Computed values

PBEsol on HSE06 geometries gives a defect pair of Ti substituting for Hf and F substituting for O in HfO2 (hafnium oxide) in Pca2_1, orthorhombic (charge 0, spin 1/2, on the O site with 3 Hf at a mean 2.10 Å, about C1 symmetry, nucleus: Ti with 6 O at 2.04 to 2.39 Å and 1 F at 2.15 Å, part of the defect and with the most spin) (remark: transition-metal guests' couplings missed their lab check; the electron may be partly the host's own; the orbital term is left out, and may be large) a dipolar hyperfine constant T for ⁴⁷Ti (A∥ = a_iso + 2T) of 16.0 MHz.

r2SCAN on HSE06 geometries predicts that a defect pair of Ti substituting for Zr and Ga substituting for Zr in baddeleyite (ZrO2) (charge 0, spin 1/2, about C1 symmetry, nucleus: Ti with 7 O at 1.85 to 2.48 Å, part of the defect, 1.96 Å from the atom with the most spin) (remark: transition-metal guests' couplings missed their lab check; a lower, rearranged state exists; the orbital term is left out, and may be large; in a test radical the isotropic part was over 25% off the all-electron value) has a dipolar hyperfine constant T for ⁴⁷Ti (A∥ = a_iso + 2T) of 0.19 MHz.

PBEsol on HSE06 geometries predicts that a defect pair of Ti substituting for Mg and F substituting for O in MgO (magnesium oxide) (charge +1, spin 1, about C4v symmetry, nucleus: Ti with 5 O at 2.13 to 2.16 Å and 1 F at 2.24 Å, part of the defect and with the most spin) (remark: transition-metal guests' couplings missed their lab check; the orbital term is left out, and may be large) has a dipolar hyperfine constant T for ⁴⁷Ti (A∥ = a_iso + 2T) of -6.95 MHz.

DD-PBE0 on HSE06 geometries predicts that Re substituting for Ti in tetragonal SrTiO3 (charge 0, spin 3/2, about C4h symmetry, nucleus: Ti with 6 O at 1.93 to 1.96 Å, 3.92 Å from the atom with the most spin, mean of 6 alike) (remark: hardly checked against measurements for such a metal; some of the distortion may be the host's own; the orbital term is left out, and may be large) has a dipolar hyperfine constant T for ⁴⁷Ti (A∥ = a_iso + 2T) of -0.15 MHz.

PBEsol on HSE06 geometries gives Pt substituting for Ti in rutile (TiO2) (charge -1, spin 1/2, about D2h symmetry, nucleus: Ti with 6 O at 1.88 to 1.99 Å, 3.58 Å from the atom with the most spin, mean of 4 alike) (remark: hardly checked against measurements for such a metal; the orbital term is left out, and may be large) a dipolar hyperfine constant T for ⁴⁷Ti (A∥ = a_iso + 2T) of 1.72 MHz.